S substituting for Cu at the (211) twin boundary in θ-CuAl2, substituting on the most open Cu site, one solute atom per 0.74 nm²
functional: r2SCAN meta-GGA
remark: not checked against measurements; the solute relaxes over 1 Å off that site
ΔE_seg from a substitutional site in bulk CuAl2 (negative = attractive): -0.06 eV